compound; space group; case; theory; result
Li2NpSe4Sn; P2/m; Sn-119 Moessbauer spectrometry; r²SCAN; "Sn isomer shift relative to CaSnO3 or SnO2 3.79 mm/s; ΔEQ(Sn) -0.15 mm/s; principal component of the electric field gradient at the tin site 1.77 ×10²¹ V/m²; EFG asymmetry parameter η at the Sn site 0.44"
MnNi2Pt; P4/mmm; -; r²SCAN; "imaginary part of the interband dielectric function at 0.5 eV 15; imaginary part of the interband dielectric function at 0.75 eV 33; imaginary part of the interband dielectric function at 1 eV 32; imaginary part of the interband dielectric function at 1.25 eV 29; imaginary part of the interband dielectric function at 1.5 eV 25; imaginary part of the interband dielectric function at 2 eV 25"
Ag3Se3Y; P-31m; -; r2SCAN shifted to the HSE06 gap; "ordinary refractive index at 589 nm 3.05; nc(589 nm) 3.38"
N3TiZr2; I4/mmm; -; r²SCAN; "mean Bader charge on zirconium atoms 2.06 e; mean Bader charge on titanium atoms 1.70 e; mean Bader charge on nitrogen atoms -1.94 e"
C2Ca2Ni; C2/c; -; r²SCAN; density of states at the Fermi level 0.48 per eV per atom
C12H19BiN2O4S; Pc; -; r2SCAN+rVV10; "G 4.1 GPa; Young's modulus E 10.6 GPa; Poisson's ratio (μ) 0.29; volumetric mass density 2.08 g/cc; bulk modulus B 8.2 GPa; universal elastic anisotropy index 2.3"
AsRh2Si; Pmn21; -; r²SCAN; mean imaginary part of the interband dielectric function from 800 to 2500 nm 8.8
C17H21NO; P-1; -; r2SCAN+rVV10; computed direct gap Eg^dir 3.43 eV
ScCu5Ga2; P4/mmm; -; r²SCAN; density of states at the Fermi level 0.27 per eV per atom
Pd4Sc; Imma; -; r²SCAN; "reflectivity at 450 nm 56 %; reflectivity at 550 nm 58 %; reflectivity at 633 nm 58 %; reflectivity at 650 nm 58 %"
CuGa2La; Cmmm; -; r²SCAN; "real permittivity ε′ at 633 nm -0.51; ε2 at 633 nm 15"
K2LaTe4Y; P2/m; -; r2SCAN+rVV10; "avg. Bader vol. (K) 22.4 Å³; avg. Bader vol. (La) 23.5 Å³; avg. Bader vol. (Y) 16.9 Å³; avg. Bader vol. (Te) 52.1 Å³"
CdCl6Li2Sr; C2/c; -; r2SCAN+rVV10; me* 0.65 m_e
C2EuNaO6; Pmc21; -; r2SCAN shifted to the HSE06 gap; "real part of the refractive index for E ∥ a at 589 nm 2.53; refractive index nb at 589 nm 2.56; nc(589 nm) 1.89"
AlCa3P3; P21/c; -; r2SCAN shifted to the HSE06 gap; "refractive index in the long-wavelength limit 2.72; electronic part of the relative permittivity (εel) 7.39; n(589 nm) 3.05; birefringence Δn at long wavelengths 0.058; Δn at 589 nm 0.108; threshold energy for direct absorption of 1 per micrometer 2.65 eV"
CdCl4Ga; P-1; -; r2SCAN+rVV10; me* 0.76 m_e
Rb3S2TaTe2; Fmm2; -; r2SCAN+rVV10; "mean Bader charge on rubidium atoms 0.81 e; mean Bader charge on tantalum atoms 1.82 e; mean Bader charge on tellurium atoms -1.04 e; mean Bader charge on sulfur atoms -1.07 e"
Ag2ScZn6; Immm; -; r²SCAN; "bare conduction-electron plasma energy Ep 5.23 eV; minimum unscreened plasma energy over polarizations 4.89 eV; lowest volume plasmon energy Ep 11.39 eV; −ε1/ε2 at 633 nm 0.48; solar absorptance of an opaque sample 30 %; T_lum (film thickness 10 nm) 21 %"
Br2ClCs4H; P2/m; -; r2SCAN with spin–orbit coupling; "spin splitting of the valence band 0.00 meV; k-linear spin-splitting coefficient of the valence band 0.00 eV Å; spin-splitting energy ΔE (CB) 0.00 meV; spin-splitting parameter α of the conduction band 0.00 eV Å"
AgAu2Cl9K3; P-3m1; -; r2SCAN+rVV10; formation energy from the elements -1.23 eV atom⁻¹
Mg6PtAu2; Immm; -; r²SCAN; B0 64 GPa
Cl6GeK2Mn; P-1; -; r2SCAN+U+rVV10; valence-band separation Ev1 − Ev2 within the VBM spin channel 0.36 eV
AuBa2Zn3; Fmmm; -; r²SCAN; "small-sphere absorption in water over the 400–700 nm range 40 μm²/μm³; small-sphere absorption in water over the 700–1350 nm range 5.6 μm²/μm³"
Al4Au8Sr; I4/mmm; -; r²SCAN; "G 21.2 GPa; Young's modulus E 59.8 GPa; Poisson's ratio (μ) 0.41; volumetric mass density 12.6 g/cc; bulk modulus B 110 GPa; universal elastic anisotropy index 3.7"
In5LaNi; P4/mmm; -; r²SCAN; "color coordinate L* 85; a* value -2; CIE 1976 b* coordinate 2; C* 2"
Yb4YO(BO3)3; Cm; -; r²SCAN; formation energy from the elements -3.15 eV atom⁻¹
ClIInRb; R3m; -; r2SCAN+rVV10; formation energy from the elements -1.30 eV atom⁻¹
HfP3Rh6Si; P-6; -; r²SCAN; "DOS at the Fermi level (SOC included) 0.30 per eV per atom; cohesive energy with SOC 5.68 eV atom⁻¹"
PbPd2Sr2; C2/c; -; r²SCAN; DOS at the Fermi level (SOC included) 0.55 per eV per atom
(NH4)2Cu2P6O18·8H2O; P-1; -; r2SCAN+U+rVV10; saturation magnetic polarisation Js 0.043 T
GaSSc4Se2; P2/m; -; r²SCAN; "plasma frequency 3.60 eV; vF,rms 5.05 ×10⁵ m/s; ρλ 20.3 ×10⁻¹⁶ Ω m²; lowest plasma frequency ωp 3.24 eV; maximum plasma frequency 3.78 eV; figure of merit ρλ along the optimal transport axis 17.9 ×10⁻¹⁶ Ω m²"
CaCo2O8P2; C2/c; -; r2SCAN+U; "depth of the other spin channel's band edge below the valence band maximum 0.17 eV; spin splitting between the conduction band edges 0.73 eV"